Calculated properties

At the DFT-PBEsol level, charge-compensated La-doped tetragonal ZrO2 (P42/nmc) with La on 6.25% of cation sites and vacancies on 1.56% of O sites (clamped to the polar phase's (111) plane at +2% biaxial strain, in its own lowest orientation, one quasi-random Zr30La2O63 cell) (remark: not checked against measurements; the tetragonal cell is distorted, and is tetragonal only on average) shows a theoretical bandgap (counting any defect levels) of 3.87 eV.